First-principles data

LDA gives H in an interstitial position in Ni6NdGe4 (P-6m2) (remark: 4f moments left out) a H binding energy (one added atom) of -0.22 eV, an excess volume of the cell with one added H atom over the pristine cell of 2.7 Å^3 and a change in the cell's net magnetic moment due to a single hydrogen interstitial of 0.00 Bohr magnetons. r2SCAN predicts that KCaP3O9 (P-6c2) has a STH level depth of 2.31 eV and an energy gain upon hole self-trapping of 0.916 eV. HSE06 gives Sr(N3)2 (strontium azide) (Fddd) a computed minimum vertical gap between the valence and conduction bands of 5.04 eV and a computed band gap with SOC of 4.97 eV. r²SCAN+U+rVV10 gives cubic Y2O3 (Ia-3) a calculated density of 5.06 g/cc and a formation energy with respect to competing phases of -544 meV/atom. Experiment gives it a density of 5.03 g/cm³ (bcc).